Q: What does DFT-HSE06 give for PdAu2In4 (R-3m)?
A: The mean density of states in a window of roughly ±0.2 eV centred on EF is 0.365 states/eV per atom.

Task: estimate the DFT-r2SCAN result for Sc8In2AlGa (Imm2).
Answer: cell volume per atom 22.0 A^3/atom

Task: estimate the optB88-vdW result for AlSeH (P1).
Answer: cell volume per atom 21.7 A^3/atom

Task: estimate the DFT-r2SCAN result for Sc4AlGa3 (Cm) (at 10 GPa).
Answer: cell volume per atom 17.7 A^3/atom

Q: What does rVV10 give for GeS₅Sb₂Sn (#160) (remark: without LO-TO splitting)?
A: The highest Γ-point phonon frequency is 276 cm^-1.

Q: What does r²SCAN+D3(BJ)-ATM give for Mg2Cd3S2Te3 (Imm2) (remark: doubtful: it includes the strain energy of another functional's geometry)?
A: The formation enthalpy is -0.87 eV/atom.

Task: estimate the DFT-r2SCAN result for ScNi4In (F-43m).
Answer: cell volume per atom 13.3 A^3/atom

Task: estimate the DFT-r2SCAN result for epsilon-titanium(II) oxide (under biaxial strain of +3% in the (0001) plane).
Answer: out-of-plane strain ε⊥ for the (0001) orientation -1.790 %

Task: estimate the DFT-PBEsol result for calcium zinc phosphide (CaZnP) (#12).
Answer: lowest zone-center optical phonon frequency (negative if imaginary) 125.0 cm^-1

In the lab, SrSnO3 (orthorhombic, Pnma) shows a density of 6.56 g/cm³ (powder, X-ray density).
Q: What does DFT-r2SCAN give for strontium tin oxide (#12)?
A: The D_calc is 5.671 g cm⁻³, the average nearest-neighbour interatomic distance is 2.110 Å, the unit-cell parameter a is 11.28 Å, the lattice parameter b is 3.937 Å, the cell parameter along the c axis is 6.753 Å and the lattice angle β of the conventional cell is 96.75 deg.

Task: estimate the MN12-SX result for Sr4Sb2O (I4mm) (+2% uniaxial strain along [001]).
Answer: calculated energy gap 1.68 eV

Task: estimate the rVV10 result for the Mg-Hf-Ir-Zn compound MgHfIrZn (#216) (constrained to the MgTiIrZn lattice).
Answer: mean density of states in a window of roughly ±0.2 eV centred on EF 0.532 states/eV per atom and ⟨vF⟩ 4.958 10⁵ m/s

Task: estimate the GFN1-xTB (tight binding) result for Al₃As₂P (#119) (under biaxial strain of +0.8% in the (110) plane) (remark: without LO-TO splitting).
Answer: highest Γ-point phonon frequency 398 cm^-1

Q: What does TASK give for rubidium tantalate (#148)?
A: The harmonic average of the effective mass of holes over crystal directions is 1.973 m0.

Q: What does DFT (LDA) give for scandium indium boride (Sc₃InB₄) (#47)?
A: The cell volume per atom is 12.2 A^3/atom.

Q: What does vdW-DF2 give for zirconium titanium germanide (ZrTiGe) (#139)?
A: The mean density of states in a window of roughly ±0.2 eV centred on EF is 1.087 states/eV per atom and the total energy with respect to the P6̄2m structure is 8.67 meV per atom.

Task: estimate the DFT-PBEsol result for Ga₂PSb (#31).
Answer: cell volume per atom 23.9 A^3/atom

Q: What does MS2 give for AuNiSb (F-43m)?
A: The mean density of states in a window of roughly ±0.2 eV centred on EF is 0.503 states/eV per atom and the ⟨vF⟩ is 7.992 10⁵ m/s.

Q: What does DFT-HSE06 give for the Y-Ag-Al compound YAg₂Al (#194)?
A: The mean density of states in a window of roughly ±0.2 eV centred on EF is 0.464 states/eV per atom.

Q: What does DFT-PBEsol give for the Ti-Ir-Pt compound Ti₃Ir₂Pt (#123) (under biaxial strain of +1.2% in the (001) plane)?
A: The lowest zone-center optical phonon frequency (negative if imaginary) is 63.36 cm^-1.

Task: estimate the SevenNet-l3i5 (machine-learned potential) result for MgSc3O (Pm-3m) (+1.5% shear strain between [110] and [001]) (remark: without LO-TO splitting).
Answer: highest Γ-point phonon frequency 304 cm^-1

Task: estimate the TASK result for GaIn2AlN4 (Cmmm).
Answer: calculated Eg^dir 1.760 eV

Q: What does DFT (LDA) give for zinc hafnium nitride (ZnHfN₂) (#156)?
A: The cell volume per atom is 11.6 A^3/atom.

Q: What does DD-RSH-CAM give for sodium silver sulfide (NaAgS) (#67)?
A: The calculated energy gap is 3.88 eV.